First-principles data

Ag6AlF12 (R-3)
functional: r2SCAN meta-GGA
Ag 4d electron count per atom (filled states): 9.6
occupied Ag 4d band centre relative to EF: -2.07 eV
Al 3p electron count per atom (filled states): 0.5
occupied Al 3p band centre relative to EF: -5.25 eV
F 2p electron count per atom (filled states): 5.7
occupied F 2p band centre relative to EF: -4.27 eV